1. ferroelectric orthorhombic hafnium oxide, Zr_Hf–Zr_Hf pair, charge -1, spin 1/2, about C1 symmetry, nucleus: Zr with 7 O at 2.08 to 2.27 Å, part of the defect and with the most spin: DD-PBE0 on HSE06 geometries (remark: the electron may be partly the host's own) N↑ − N↓ in the atom's Voronoi cell 0.305 electrons